Relaxed structures from a DFT study of Cr on Al's site at the threading edge (a-type) dislocation in AlN (P63mc)

They can include metastable forms and reference structures, such as a clean host or a free molecule. Learned potentials proposed many of the starting structures, and made any amorphous part.

The defect in the dipole's cell (Al339CrN340, net moment 3 μB), relaxed in r2SCAN:
680
Lattice="26.4386 0 -0.0002 1.6211 26.9622 -0.0001 0 0 9.9566" pbc="T T T"
Al 20.942 19.039 0.011
Al 23.446 19.015 0.014
Al 20.372 21.896 0.01
Al 23.948 21.867 0.003
N 8.981 9.062 1.822
N 18.919 0.208 1.898
N 22.188 0.181 1.898
N 15.622 0.345 1.899
N 25.482 0.264 1.898
N 2.369 0.421 1.897
N 12.299 0.539 1.9
N 5.697 0.587 1.899
N 8.997 0.649 1.9
N 20.568 2.832 1.895
N 23.809 2.845 1.895
N 0.642 2.94 1.896
N 17.322 2.905 1.897
N 3.959 3.103 1.898
N 14.032 3.061 1.899
N 7.324 3.302 1.901
N 10.679 3.28 1.901
N 19.005 5.52 1.893
N 22.189 5.485 1.891
N 25.382 5.53 1.893
N 15.801 5.635 1.898
N 2.169 5.654 1.898
N 12.527 5.843 1.905
N 5.465 5.871 1.906
N 8.984 6.246 1.932
N 20.658 8.185 1.884
N 23.726 8.186 1.884
N 17.612 8.282 1.884
N 26.779 8.286 1.884
N 3.335 8.478 1.88
N 14.624 8.465 1.881
N 11.751 8.739 1.858
N 6.205 8.765 1.856
N 19.208 10.948 1.877
N 22.191 10.877 1.876
N 25.177 10.945 1.877
N 1.68 11.143 1.878
N 16.27 11.142 1.879
N 4.584 11.389 1.872
N 13.367 11.377 1.873
N 7.483 11.629 1.858
N 10.477 11.623 1.858
N 20.715 13.596 1.868
N 23.666 13.59 1.868
N 17.808 13.817 1.876
N 26.577 13.807 1.874
N 3.049 14.046 1.876
N 14.899 14.046 1.877
N 5.98 14.249 1.871
N 11.973 14.247 1.871
N 8.978 14.318 1.869
N 22.19 16.208 1.855
N 19.335 16.472 1.865
N 25.047 16.452 1.864
N 1.506 16.707 1.877
N 16.436 16.72 1.878
N 4.456 16.894 1.877
N 13.491 16.899 1.877
N 7.462 16.991 1.876
N 10.489 16.992 1.876
N 20.906 19.132 1.865
N 23.479 19.115 1.865
N 18.078 19.376 1.87
N 26.294 19.352 1.869
N 2.831 19.523 1.879
N 15.105 19.543 1.88
N 5.887 19.635 1.882
N 12.059 19.646 1.882
N 8.975 19.678 1.882
N 23.935 21.836 1.898
N 20.395 21.859 1.899
N 27.318 22.049 1.896
N 17.033 22.089 1.897
N 4.152 22.21 1.891
N 13.782 22.246 1.892
N 7.374 22.304 1.89
N 10.575 22.318 1.89
N 22.169 24.474 1.903
N 25.495 24.543 1.901
N 18.843 24.591 1.902
N 2.398 24.717 1.896
N 15.516 24.79 1.898
N 5.705 24.873 1.895
N 12.233 24.928 1.896
N 8.977 24.955 1.895
Al 22.187 17.945 2.442
Al 22.193 20.664 2.363
Al 18.628 21.115 2.447
Al 25.718 21.084 2.446
Al 18.933 2.016 2.474
Al 22.189 1.986 2.474
Al 25.461 2.064 2.475
Al 2.33 2.216 2.476
Al 15.651 2.15 2.475
Al 12.326 2.349 2.476
Al 5.669 2.393 2.475
Al 8.998 2.466 2.475
Al 20.589 4.63 2.477
Al 23.794 4.641 2.477
Al 0.581 4.734 2.478
Al 17.379 4.703 2.478
Al 3.856 4.893 2.48
Al 14.128 4.857 2.48
Al 7.223 5.099 2.497
Al 10.787 5.073 2.502
Al 19.103 7.316 2.481
Al 22.192 7.28 2.48
Al 25.284 7.325 2.481
Al 1.911 7.446 2.483
Al 16.048 7.43 2.483
Al 4.902 7.637 2.484
Al 13.06 7.615 2.485
Al 7.718 7.942 2.493
Al 10.229 7.92 2.49
Al 20.68 9.975 2.48
Al 23.703 9.975 2.48
Al 17.682 10.077 2.481
Al 26.706 10.08 2.48
Al 3.216 10.277 2.478
Al 14.738 10.267 2.478
Al 6.114 10.539 2.474
Al 11.839 10.52 2.474
Al 8.978 10.762 2.472
Al 19.206 12.731 2.479
Al 22.189 12.653 2.48
Al 25.176 12.726 2.479
Al 1.664 12.939 2.476
Al 16.285 12.941 2.476
Al 4.575 13.177 2.475
Al 13.375 13.169 2.475
Al 7.495 13.38 2.477
Al 10.459 13.376 2.477
Al 20.698 15.358 2.476
Al 23.678 15.35 2.476
Al 17.814 15.611 2.474
Al 26.569 15.597 2.474
Al 3.036 15.839 2.475
Al 14.909 15.842 2.476
Al 5.983 16.024 2.477
Al 11.966 16.023 2.477
Al 8.976 16.089 2.477
Al 24.96 18.231 2.466
Al 19.418 18.258 2.465
Al 1.397 18.501 2.474
Al 16.539 18.517 2.475
Al 4.389 18.679 2.475
Al 13.553 18.686 2.475
Al 7.441 18.772 2.475
Al 10.508 18.774 2.475
Al 2.571 21.295 2.466
Al 15.354 21.319 2.467
Al 5.789 21.417 2.471
Al 12.156 21.43 2.471
Al 8.977 21.463 2.472
Al 23.844 23.636 2.462
Al 20.487 23.658 2.462
Al 27.21 23.833 2.469
Al 17.133 23.88 2.469
Al 4.087 23.996 2.471
Al 13.842 24.037 2.472
Al 7.357 24.094 2.472
Al 10.597 24.11 2.473
Al 22.17 26.294 2.471
Al 18.869 26.402 2.471
Al 25.469 26.351 2.472
Al 2.359 26.51 2.473
Al 15.546 26.593 2.473
Al 5.683 26.669 2.473
Al 12.249 26.731 2.473
Al 8.977 26.757 2.473
N 7.688 7.847 4.344
N 10.261 7.832 4.344
N 8.977 10.732 4.33
N 20.686 15.331 4.349
N 23.688 15.324 4.348
N 22.185 17.89 4.306
N 19.418 18.224 4.345
N 24.959 18.196 4.343
N 18.931 2.036 4.386
N 22.19 2.007 4.385
N 25.463 2.089 4.384
N 2.332 2.245 4.386
N 15.648 2.174 4.387
N 5.673 2.42 4.391
N 12.32 2.375 4.391
N 8.997 2.489 4.392
N 20.591 4.642 4.381
N 17.383 4.716 4.383
N 23.793 4.656 4.38
N 0.578 4.751 4.382
N 3.851 4.914 4.387
N 14.131 4.875 4.387
N 7.235 5.128 4.394
N 10.766 5.107 4.394
N 19.108 7.314 4.373
N 22.192 7.281 4.373
N 25.28 7.324 4.372
N 1.896 7.438 4.37
N 16.062 7.419 4.371
N 4.87 7.611 4.364
N 13.091 7.588 4.365
N 20.678 9.965 4.368
N 23.705 9.967 4.368
N 17.676 10.06 4.368
N 26.712 10.065 4.367
N 14.733 10.245 4.368
N 3.221 10.256 4.367
N 6.118 10.51 4.355
N 11.835 10.491 4.356
N 22.189 12.639 4.363
N 19.192 12.71 4.362
N 25.189 12.707 4.362
N 1.679 12.918 4.366
N 16.27 12.918 4.367
N 13.361 13.147 4.364
N 4.589 13.156 4.363
N 7.502 13.361 4.353
N 10.451 13.356 4.354
N 17.803 15.587 4.362
N 26.58 15.574 4.361
N 3.045 15.821 4.366
N 14.9 15.822 4.367
N 5.99 16.011 4.364
N 11.959 16.009 4.364
N 8.976 16.078 4.363
N 1.388 18.487 4.369
N 16.547 18.501 4.37
N 4.385 18.674 4.372
N 13.557 18.679 4.372
N 7.441 18.771 4.371
N 10.509 18.772 4.371
N 22.192 20.721 4.388
N 18.638 21.123 4.392
N 25.703 21.093 4.391
N 2.56 21.307 4.385
N 15.364 21.328 4.385
N 5.785 21.429 4.381
N 12.16 21.44 4.381
N 8.977 21.474 4.379
N 20.485 23.687 4.389
N 23.843 23.663 4.388
N 17.131 23.904 4.387
N 27.209 23.86 4.386
N 4.087 24.021 4.384
N 7.358 24.115 4.383
N 10.598 24.128 4.383
N 13.842 24.058 4.385
N 22.169 26.316 4.389
N 18.865 26.427 4.388
N 25.471 26.377 4.387
N 2.361 26.541 4.386
N 15.541 26.619 4.388
N 5.687 26.698 4.387
N 8.979 26.781 4.387
N 12.246 26.754 4.387
Al 12.538 5.85 4.941
Al 5.449 5.879 4.939
Al 8.979 6.303 4.862
Al 8.98 9.002 4.942
Al 23.44 19.046 4.929
Al 20.946 19.068 4.927
Al 18.916 0.233 4.962
Al 22.19 0.206 4.962
Al 25.485 0.293 4.962
Al 15.617 0.372 4.962
Al 2.372 0.452 4.962
Al 5.699 0.612 4.961
Al 12.294 0.564 4.961
Al 8.996 0.669 4.96
Al 17.322 2.925 4.962
Al 20.569 2.852 4.963
Al 23.811 2.866 4.962
Al 0.643 2.965 4.961
Al 3.959 3.129 4.959
Al 14.031 3.085 4.959
Al 7.323 3.327 4.953
Al 10.677 3.307 4.953
Al 19.01 5.53 4.962
Al 22.19 5.496 4.963
Al 25.378 5.542 4.961
Al 15.811 5.644 4.958
Al 2.159 5.666 4.957
Al 20.659 8.184 4.966
Al 23.725 8.185 4.966
Al 17.614 8.274 4.966
Al 26.777 8.28 4.966
Al 14.63 8.448 4.966
Al 3.328 8.463 4.965
Al 6.209 8.728 4.956
Al 11.747 8.703 4.956
Al 19.2 10.935 4.968
Al 22.191 10.868 4.969
Al 25.184 10.933 4.968
Al 1.69 11.124 4.966
Al 16.26 11.122 4.966
Al 4.596 11.366 4.963
Al 13.355 11.353 4.964
Al 7.493 11.6 4.961
Al 10.465 11.593 4.961
Al 20.706 13.579 4.971
Al 23.674 13.573 4.971
Al 17.795 13.795 4.965
Al 26.59 13.785 4.965
Al 3.063 14.024 4.965
Al 14.884 14.023 4.965
Al 5.993 14.23 4.965
Al 11.959 14.226 4.965
Al 8.978 14.302 4.964
Al 22.189 16.185 4.962
Al 19.334 16.443 4.963
Al 25.048 16.422 4.963
Al 1.509 16.687 4.966
Al 16.432 16.698 4.965
Al 4.461 16.879 4.968
Al 13.485 16.883 4.968
Al 7.464 16.982 4.967
Al 10.487 16.982 4.967
Al 18.112 19.35 4.973
Al 26.257 19.327 4.973
Al 2.815 19.515 4.971
Al 15.12 19.532 4.971
Al 5.882 19.634 4.968
Al 12.064 19.643 4.968
Al 8.975 19.679 4.967
Al 20.369 21.897 4.993
Al 23.947 21.867 4.985
Al 17.035 22.108 4.966
Al 27.313 22.07 4.966
Al 4.148 22.227 4.966
Al 7.373 22.319 4.965
Al 10.577 22.33 4.965
Al 13.786 22.259 4.965
Al 22.168 24.499 4.963
Al 18.837 24.618 4.964
Al 25.499 24.572 4.963
Al 2.4 24.746 4.964
Al 15.512 24.814 4.963
Al 5.707 24.898 4.964
Al 12.232 24.947 4.963
Al 8.978 24.975 4.963
N 11.751 8.739 6.836
N 6.205 8.765 6.834
N 8.981 9.062 6.8
N 7.483 11.629 6.836
N 10.477 11.623 6.837
N 20.709 13.585 6.846
N 23.673 13.579 6.846
N 5.98 14.249 6.849
N 11.973 14.247 6.85
N 8.978 14.318 6.848
N 22.191 16.139 6.821
N 19.345 16.476 6.846
N 25.038 16.454 6.844
N 20.917 19.216 6.779
N 23.463 19.193 6.781
N 18.918 0.211 6.877
N 22.189 0.183 6.876
N 15.621 0.346 6.877
N 25.483 0.265 6.876
N 2.369 0.421 6.875
N 12.298 0.539 6.878
N 5.697 0.587 6.877
N 8.997 0.649 6.879
N 20.568 2.833 6.873
N 23.81 2.845 6.873
N 0.643 2.94 6.874
N 17.322 2.905 6.875
N 3.959 3.103 6.876
N 14.032 3.061 6.877
N 7.324 3.302 6.88
N 10.679 3.28 6.88
N 19.005 5.52 6.871
N 22.189 5.485 6.87
N 25.382 5.53 6.871
N 15.8 5.635 6.876
N 2.17 5.654 6.876
N 12.526 5.843 6.884
N 5.465 5.871 6.884
N 8.984 6.246 6.91
N 20.658 8.184 6.862
N 23.726 8.185 6.862
N 17.611 8.281 6.862
N 26.78 8.285 6.862
N 3.335 8.478 6.859
N 14.624 8.465 6.86
N 19.206 10.944 6.855
N 22.191 10.874 6.854
N 25.179 10.941 6.854
N 1.68 11.143 6.857
N 16.27 11.143 6.858
N 4.584 11.389 6.85
N 13.367 11.378 6.851
N 17.809 13.819 6.855
N 26.576 13.809 6.854
N 3.048 14.046 6.854
N 14.899 14.047 6.855
N 1.502 16.708 6.854
N 16.44 16.721 6.855
N 4.454 16.894 6.855
N 13.492 16.9 6.856
N 7.462 16.991 6.855
N 10.489 16.993 6.855
N 18.099 19.375 6.854
N 26.27 19.35 6.853
N 2.822 19.522 6.858
N 15.113 19.542 6.859
N 5.884 19.634 6.86
N 12.061 19.646 6.861
N 8.975 19.678 6.861
N 20.397 21.88 6.886
N 23.933 21.857 6.885
N 27.316 22.049 6.873
N 17.034 22.09 6.874
N 4.151 22.209 6.87
N 13.783 22.246 6.871
N 7.374 22.304 6.869
N 10.576 22.318 6.869
N 22.168 24.482 6.88
N 25.497 24.548 6.879
N 18.842 24.596 6.88
N 2.398 24.717 6.874
N 15.516 24.791 6.876
N 5.705 24.873 6.873
N 12.234 24.928 6.874
N 8.976 24.955 6.873
Al 22.188 20.705 7.342
Cr 22.183 17.96 7.411
Al 24.918 18.236 7.438
Al 19.457 18.264 7.437
Al 18.629 21.122 7.429
Al 25.715 21.091 7.427
Al 2.569 21.296 7.444
Al 15.356 21.319 7.446
Al 5.789 21.417 7.449
Al 12.156 21.43 7.45
Al 20.485 23.674 7.444
Al 23.845 23.652 7.444
Al 27.21 23.835 7.447
Al 17.132 23.882 7.447
Al 4.087 23.996 7.45
Al 22.17 26.3 7.449
Al 18.867 26.405 7.45
Al 25.471 26.354 7.45
Al 18.932 2.017 7.453
Al 22.19 1.988 7.453
Al 25.462 2.065 7.453
Al 2.33 2.216 7.454
Al 15.65 2.151 7.453
Al 12.326 2.349 7.454
Al 5.669 2.393 7.454
Al 8.998 2.466 7.454
Al 20.589 4.63 7.455
Al 23.794 4.642 7.455
Al 0.582 4.734 7.456
Al 17.379 4.703 7.456
Al 3.856 4.893 7.458
Al 14.128 4.857 7.458
Al 7.223 5.099 7.475
Al 10.787 5.073 7.48
Al 19.103 7.316 7.459
Al 22.192 7.279 7.458
Al 25.285 7.324 7.459
Al 1.912 7.445 7.461
Al 16.048 7.429 7.461
Al 4.903 7.637 7.463
Al 13.06 7.615 7.463
Al 7.718 7.942 7.471
Al 10.229 7.92 7.468
Al 20.68 9.974 7.458
Al 23.703 9.974 7.458
Al 17.681 10.075 7.459
Al 26.707 10.078 7.459
Al 3.216 10.277 7.456
Al 14.738 10.267 7.456
Al 6.114 10.539 7.452
Al 11.839 10.52 7.452
Al 8.978 10.762 7.45
Al 19.202 12.725 7.457
Al 22.19 12.651 7.455
Al 25.18 12.72 7.457
Al 1.664 12.941 7.455
Al 16.285 12.943 7.455
Al 4.575 13.178 7.453
Al 13.375 13.169 7.453
Al 7.495 13.381 7.455
Al 10.46 13.376 7.455
Al 20.695 15.344 7.464
Al 23.682 15.336 7.464
Al 17.818 15.615 7.452
Al 26.565 15.601 7.452
Al 3.034 15.84 7.454
Al 14.912 15.843 7.454
Al 5.982 16.025 7.455
Al 11.967 16.024 7.455
Al 8.976 16.089 7.455
Al 1.383 18.501 7.452
Al 16.551 18.516 7.452
Al 4.384 18.679 7.453
Al 13.558 18.686 7.453
Al 7.44 18.772 7.453
Al 10.509 18.774 7.453
Al 8.977 21.463 7.451
Al 13.843 24.037 7.45
Al 7.357 24.094 7.451
Al 10.597 24.11 7.451
Al 2.359 26.51 7.451
Al 15.546 26.593 7.451
Al 5.683 26.669 7.451
Al 12.249 26.731 7.451
Al 8.977 26.757 7.451
N 1.897 7.437 9.349
N 16.062 7.419 9.349
N 4.87 7.611 9.342
N 13.091 7.588 9.343
N 7.688 7.847 9.322
N 10.261 7.832 9.322
N 20.677 9.964 9.346
N 23.706 9.965 9.346
N 17.675 10.059 9.346
N 26.713 10.064 9.346
N 14.733 10.245 9.346
N 3.221 10.256 9.345
N 6.118 10.51 9.333
N 11.835 10.491 9.335
N 8.977 10.732 9.308
N 22.189 12.635 9.34
N 19.19 12.707 9.342
N 25.191 12.704 9.341
N 1.679 12.918 9.344
N 16.27 12.919 9.345
N 13.361 13.147 9.342
N 4.589 13.156 9.341
N 7.502 13.361 9.331
N 10.451 13.356 9.332
N 20.684 15.321 9.335
N 23.691 15.314 9.335
N 17.804 15.589 9.339
N 26.579 15.576 9.338
N 3.045 15.821 9.344
N 14.901 15.822 9.345
N 5.99 16.011 9.342
N 11.96 16.009 9.342
N 8.976 16.078 9.341
N 19.426 18.232 9.316
N 24.953 18.204 9.314
N 1.388 18.486 9.345
N 16.548 18.5 9.346
N 4.385 18.673 9.349
N 13.557 18.678 9.35
N 7.44 18.771 9.349
N 10.509 18.772 9.349
N 18.931 2.036 9.364
N 22.19 2.007 9.363
N 25.463 2.089 9.363
N 2.332 2.245 9.364
N 15.648 2.174 9.366
N 5.673 2.42 9.369
N 12.32 2.375 9.37
N 8.997 2.489 9.37
N 20.591 4.642 9.359
N 17.382 4.716 9.361
N 23.793 4.656 9.359
N 0.578 4.751 9.36
N 3.851 4.914 9.365
N 14.131 4.875 9.366
N 7.235 5.128 9.373
N 10.766 5.107 9.372
N 19.108 7.313 9.351
N 22.192 7.28 9.351
N 25.28 7.324 9.351
N 22.186 17.863 9.356
N 22.185 20.711 9.396
N 18.637 21.125 9.37
N 25.704 21.096 9.37
N 2.559 21.308 9.364
N 15.365 21.328 9.364
N 5.785 21.429 9.359
N 12.161 21.44 9.359
N 8.977 21.474 9.358
N 20.485 23.69 9.37
N 23.843 23.667 9.369
N 17.131 23.904 9.365
N 27.209 23.861 9.364
N 4.087 24.021 9.363
N 7.358 24.115 9.361
N 10.598 24.128 9.361
N 13.842 24.058 9.363
N 22.169 26.317 9.368
N 18.865 26.427 9.367
N 25.471 26.377 9.366
N 2.361 26.541 9.364
N 15.541 26.62 9.367
N 5.687 26.698 9.365
N 8.979 26.781 9.365
N 12.246 26.754 9.366
Al 8.979 6.303 9.84
Al 18.916 0.233 9.941
Al 22.19 0.206 9.941
Al 25.486 0.293 9.941
Al 15.617 0.372 9.94
Al 2.372 0.452 9.941
Al 5.699 0.612 9.939
Al 12.294 0.564 9.939
Al 8.996 0.669 9.938
Al 17.322 2.925 9.94
Al 20.569 2.852 9.941
Al 23.811 2.866 9.941
Al 0.643 2.965 9.94
Al 3.959 3.129 9.938
Al 14.031 3.085 9.938
Al 7.323 3.327 9.931
Al 10.677 3.307 9.931
Al 19.01 5.53 9.94
Al 22.19 5.496 9.941
Al 25.378 5.542 9.94
Al 15.811 5.644 9.936
Al 2.159 5.666 9.935
Al 12.538 5.85 9.919
Al 5.449 5.879 9.918
Al 20.658 8.183 9.945
Al 23.725 8.185 9.944
Al 17.614 8.274 9.945
Al 26.777 8.28 9.944
Al 14.63 8.448 9.944
Al 3.328 8.463 9.943
Al 6.209 8.728 9.934
Al 11.747 8.703 9.934
Al 8.98 9.002 9.92
Al 19.199 10.932 9.947
Al 22.191 10.865 9.947
Al 25.185 10.931 9.947
Al 1.69 11.124 9.944
Al 16.26 11.122 9.944
Al 4.596 11.366 9.942
Al 13.355 11.353 9.942
Al 7.494 11.6 9.94
Al 10.465 11.593 9.94
Al 20.705 13.57 9.95
Al 17.795 13.795 9.943
Al 26.59 13.786 9.943
Al 3.063 14.024 9.943
Al 14.884 14.023 9.943
Al 5.993 14.23 9.943
Al 11.959 14.226 9.943
Al 8.978 14.302 9.942
Al 19.336 16.445 9.938
Al 25.046 16.424 9.939
Al 1.509 16.687 9.944
Al 16.432 16.698 9.944
Al 4.461 16.879 9.946
Al 13.485 16.883 9.946
Al 7.464 16.982 9.945
Al 10.487 16.983 9.945
Al 26.259 19.328 9.945
Al 18.111 19.351 9.945
Al 2.815 19.515 9.948
Al 15.121 19.532 9.948
Al 5.882 19.634 9.946
Al 12.064 19.643 9.946
Al 8.975 19.679 9.945
Al 17.036 22.109 9.946
Al 27.313 22.071 9.946
Al 4.148 22.227 9.944
Al 7.373 22.319 9.943
Al 10.577 22.33 9.943
Al 13.786 22.259 9.944
Al 22.168 24.501 9.944
Al 18.837 24.618 9.944
Al 25.499 24.572 9.943
Al 2.4 24.746 9.942
Al 15.512 24.814 9.942
Al 5.707 24.898 9.942
Al 12.232 24.947 9.941
Al 8.978 24.975 9.941
Al 23.675 13.565 9.95
Al 22.189 16.162 9.955
